Calculated properties

- BiSb₃Se₄Te₂, sheet: hybrid DFT (HSE06) theoretical largest gap near E_F 1.302 eV, theoretical energy gap between occupied and unoccupied states 1.302 eV
- C₂NH₈Br (P2₁/m): evGW@r²SCAN theoretical largest gap near E_F 8.527 eV, theoretical energy gap between occupied and unoccupied states 8.527 eV
- LaFeAl2O6 (R3), neutral Al vacancy (site 2 of 2), 40-atom cell: DD-r²SCANH (remark: not the ground state) theoretical largest gap near E_F 1.988 eV, theoretical energy gap between occupied and unoccupied states 1.988 eV, total spin moment per cell 17 μB, largest local spin magnetic moment μ_spin 4.168 μB
- pyrochlore Ca₂Ta₂O₇, substitutional bismuth on the tantalum site, substitution level 1/8: optB88-vdW theoretical largest gap near E_F 1.258 eV, theoretical energy gap between occupied and unoccupied states 0.860 eV
- Ga₆AlP₃As₄ (Imm2), neutral antisite aluminum on the phosphorus sublattice (site 3 of 3), 28-atom supercell: r²SCANh (remark: doubtful: the moment doesn't fit the electron count, so bands are partly filled on this k-mesh) theoretical largest gap near E_F 0.932 eV, theoretical energy gap between occupied and unoccupied states 0.000 eV, total spin moment per cell 0.998 μB, largest local spin magnetic moment μ_spin 0.134 μB
- Mg2TiO4 (Pbam), Bi substituting for Ti, 1 in 4: hybrid DFT (HSE06) (remark: doubtful) theoretical largest gap near E_F 1.803 eV, total spin moment per cell 0.333 μB, largest local spin magnetic moment μ_spin 0.072 μB
- HfO2 (Pbcn), N substituting for O, 1 in 16: hybrid DFT (HSE06) theoretical largest gap near E_F 2.833 eV, theoretical energy gap between occupied and unoccupied states 2.763 eV, total spin moment per cell 1 μB, largest local spin magnetic moment μ_spin 0.706 μB [experimental value: undoped HfO2 (phase not stated): band gap = 5.5 eV]
- Ag3Ga2AlSe6 (I-4): hybrid DFT (HSE06) theoretical largest gap near E_F 1.672 eV, theoretical energy gap between occupied and unoccupied states 1.672 eV
- BaYAgSSe₂ (Cmcm), substitutional antimony on the selenium site, substitution level 1/12: r²SCAN+rVV10 (remark: doubtful) theoretical largest gap near E_F 0.969 eV
- HgTeSe₂ (C2/m), neutral antisite tellurium on the mercury sublattice, 36-atom supercell: r²SCAN+D3(BJ) theoretical largest gap near E_F 0.242 eV, theoretical energy gap between occupied and unoccupied states 0.242 eV
- AuTlBr₄ (C2/m), substitutional gallium on the thallium site, 20% Ga-doped: optB88-vdW theoretical largest gap near E_F 0.735 eV, theoretical energy gap between occupied and unoccupied states 0.735 eV
- ordered Ga₀.₂Al₀.₈P₀.₄Sb₀.₆ (Cm), substitutional arsenic on the antimony site (next to 2 Al and 2 Ga), substitution level 1/9: DFT (PBEsol) theoretical largest gap near E_F 0.654 eV, theoretical energy gap between occupied and unoccupied states 0.654 eV
- alpha-cristobalite SiO2 (P41212), C substituting for O, 6.25% C: DD-r²SCANH theoretical largest gap near E_F 7.614 eV, theoretical energy gap between occupied and unoccupied states 7.614 eV, total spin moment per cell 2 μB, largest local spin magnetic moment μ_spin 0.885 μB [experimental value: undoped SiO2 (phase not stated): band gap = 8.8 eV]
- Mn2GeBr6 (C2/m), Te substituting for Br (next to 2 Ge and 1 Mn), 1 in 24: hybrid DFT (HSE06) theoretical largest gap near E_F 2.618 eV, total spin moment per cell 39 μB, largest local spin magnetic moment μ_spin 4.564 μB
- InGa6P3As4 (R3m), neutral As-on-P antisite (site 2 of 3), 42-atom cell: revPBE0 theoretical largest gap near E_F 2.145 eV, theoretical energy gap between occupied and unoccupied states 2.145 eV
- WMo3S6Se2 (Imm2), neutral S-on-Se antisite, 24-atom cell: GW (G0W0@r²SCAN) theoretical largest gap near E_F 1.210 eV, theoretical energy gap between occupied and unoccupied states 1.210 eV
- ordered Ga₀.₅Al₀.₅As₀.₈₇₅Sb₀.₁₂₅ (Cm), substitutional indium on the aluminum site (site 4 of 4), substitution level 1/8: DFT (LDA) theoretical largest gap near E_F 0.351 eV, theoretical energy gap between occupied and unoccupied states 0.351 eV
- RbNa2TaSe4 (I-42m): DFT (r2SCAN) theoretical largest gap near E_F 2.372 eV, theoretical energy gap between occupied and unoccupied states 2.372 eV
- beta-PbO₂, substitutional platinum on the lead site, substitution level 1/8: HISS (remark: doubtful: the cell isn't fully relaxed) theoretical largest gap near E_F 1.456 eV, theoretical energy gap between occupied and unoccupied states 1.456 eV [experimental value: undoped PbO2 (β, P42/mnm): optical gap = 1.7 eV]
- GaSF (Pnnm), substitutional phosphorus on the sulfur site, substitution level 1/8: DD-r²SCANH theoretical largest gap near E_F 3.392 eV, theoretical energy gap between occupied and unoccupied states 3.392 eV, total spin moment per cell 1 μB, largest local spin magnetic moment μ_spin 0.419 μB
- Hg₂ZnTe₃ (I4̄m2): hybrid DFT (HSE06) theoretical largest gap near E_F 0.515 eV, theoretical energy gap between occupied and unoccupied states 0.515 eV
- cinnabar-type CdTe (P3121), Mo substituting for Cd, 1 in 12: r²SCANh (remark: doubtful) theoretical largest gap near E_F 0.455 eV [experimental value: undoped CdTe (F-43m): band gap = 1.56 eV (0 K)]
- Ba₂LaTaO₆ (R3̄): SOGGA theoretical largest gap near E_F 3.628 eV, theoretical energy gap between occupied and unoccupied states 3.628 eV
- Cd₇Se₆Te (I4̄m2): hybrid DFT (HSE06) theoretical largest gap near E_F 1.272 eV, theoretical energy gap between occupied and unoccupied states 1.272 eV